Computed values

Co(0001) (clean) vs. a-SiO₂ (4.1 OH nm⁻²), initial uptake of trichloro(cyclopentadienyl)hafnium with no inhibitor, partial pressure of the precursor: 10 Pa | transition-state theory on rev-vdW-DF2//r²SCAN+rVV10 (no better than guessing on published processes) (remark: this method missed its lab check on sticking probabilities; first steps on ideal surfaces, not a film's selectivity; one patch of a glass that a learned potential made; the limits are for a further step that takes 1 s or no time; the slab has a lower form; this approach missed its lab check on selectivity; uptake on Co(0001) may be too high; uptake on SiO2 may be too low) | lower bound on log10 of the ratio of uptake rates, Co(0001) to SiO₂, at 350 °C: 2.4 | upper limit of the log10 uptake-rate ratio Co(0001)/SiO₂ at 350 °C: 3.6